Sc6FeAs2 (space group P-62m)
functional: r2SCAN+rVV10
cell volume per atom: 19.8 A^3/atom

MgTiIn2 (space group P4/mmm)
functional: r2SCAN+rVV10, for the best-conducting or the mean polarisation
remark: above a zero of ε1 at 0.82 eV that is too damped to count
lowest plasmon energy for the most conductive or the average polarisation: 12.94 eV